a Ge dangling bond (backed by three O) near the interface of GeO2 on Ge(001), 3.6 Å into the amorphous GeO2 from interface 2
functional: HISS
remark: one site in one model; not converged with the cell's size; the same calculation in HSE06 missed its lab check
transition level above valence band of Ge (+1/0): 0.13 eV

a Ge dangling bond (backed by three Ge) with N in place of the Ge near the interface of Al2O3 on Ge(001), 0.3 Å into the Ge from interface 1, the upper (001) face of Ge against Al2O3
functional: DFT-HSE06
remark: one site in one model; one charge is only metastable; this method missed its lab check
transition level above valence band of Ge (+1/0): -0.18 eV
transition level above valence band of Ge (-1/-2): 0.71 eV